Computed values

compound, symmetry, case, method, remark, result
Zn4CdTe5, "R3m, no. 160", -, GGA-PBEsol, -, B0 48 GPa
CsVOBr2Cl2, C2, -, mBEEF, -, E_f -1.71 eV/atom
Ba2SrCaS4, P2/m, +0.75% uniaxial strain along [100], HSE06, -, a-axis length 7.568 Å; cell parameter along the b axis 4.331 Å; c-axis length 7.527 Å; volumetric mass density 3.788 g/cm3; mean NN distance 3.024 Å; shortest S nearest-neighbour distance 2.970 Å
CdPb3S2Se2, Pmm2, -, HISS, -, CBM effective mass 0.27 mₑ
In3ScO6, "P-6m2, no. 187", -, LDA, doubtful: it includes the strain energy of another functional's geometry, E_f -2.31 eV/atom
Sb4Te4SeS, "P2/m, no. 10", -, rVV10, -, B0 36 GPa
Al6Ir2CoTi3, "Cmmm, no. 65", -, r²SCAN, -, E_f -0.64 eV/atom
Ni2Nb, "Cmcm, no. 63", +0.8% equibiaxial strain in (001), r²SCAN, -, volume per atom 13.1 A^3/atom